Calculated properties

According to r2SCAN+rVV10, the reaction Hf(NH3)* + 4 F* → Hf vacancy + HfF4(NH3)(g) at a top Hf atom (originally bonded to already come out onto the surface, 6.3 Å from its site, and has 6 F) on fluorinated (-111)-oriented slab of monoclinic HfO2 with 18.3 × 10¹⁴ fluorine atoms per cm² (rebuilt surface geometry, in-plane cell area 1.31 nm²) (remark: not checked against measurements; the surface has many rebuilt forms, and lower ones may exist; the surface is metastable, as it has a lower form) has an E_des of the etch product of 3.36 eV.

At the rev-vdW-DF2//r2SCAN+rVV10 level, the reaction AlCl3(CO)* + 3 H* (on O) → Al vacancy holding 3 H + AlCl3(CO)(g) at a top Al atom (originally bonded to 3 O) on bare a-Al2O3 (cell area 1.11 nm²) (remark: not checked against measurements; a state may be metastable; one patch of a glass that a learned potential made) shows an E_des of the etch product of 2.36 eV.

According to ωB97M-V//r2SCAN+rVV10, the reaction Hf(CH3)4* → Hf vacancy + Hf(CH3)4(g) at a top Hf atom (originally bonded to 6 F) on HfF4 in the amorphous phase (cell area 1.39 nm²) (remark: not checked against measurements; one site of one small amorphous model) has an E_des of the etch product of 1.99 eV.

At the HSE06-D3(BJ)//r2SCAN+rVV10 level, the reaction Al(CH3)* + 2 F* → Al vacancy + AlF2(CH3)(g) at a top Al atom (originally bonded to 5 F) on α-AlF3(01-12) at the pentacoordinated surface site (cell area 1.92 nm²) (remark: not checked against measurements; a state may be metastable) shows an E_des of the etch product of 4.10 eV.